According to DD-r²SCAN, an interstitial Ru atom (Ru$_\text{i}$) in monoclinic hafnium oxide (P2$_{1}$/c) (total magnetization (μB): 0 for q = 0, 1 for q = -1, metastable minimum for q = -1) (remark: one charge is never the lowest (negative U); the host also self-traps holes; such values missed their lab check) has an E$_{em}$ for hole capture at q = -1 (vertical, if radiative) of 5.39 eV and a Franck-Condon photoionization energy for hole release from charge 0 of 6.55 eV.

At the HISS level, Mg on Si's site in diamond cubic Si (Fd-3m) (net spin 3 μB at charge +1 and 2 μB at charge 0) (remark: the spin is unsure; such values missed their lab check) shows a photon energy of vertical emission on electron capture at charge +1, if radiative of 0.89 eV, an E$_{opt}$ (vertical), electron photoionization to the conduction band from charge 0 of 1.24 eV, an E$_{em}$ for hole capture at q = 0 (vertical, if radiative) of 0.18 eV and a Franck-Condon photoionization energy for hole release from charge +1 of 0.53 eV.

According to HISS, an In dopant on a Si site (InSi) in 4H-silicon carbide (hexagonal Si site, spin moment 1 μB in charge state 0 and 0 μB in charge state -1) (remark: such values missed their lab check) has a photon energy of vertical emission on electron capture at charge 0, if radiative of 2.69 eV, an E$_{opt}$ (vertical), electron photoionization to the conduction band from charge -1 of 3.46 eV, an E$_{em}$ for hole capture at q = -1 (vertical, if radiative) of 0.22 eV and a Franck-Condon photoionization energy for hole release from charge 0 of 0.99 eV.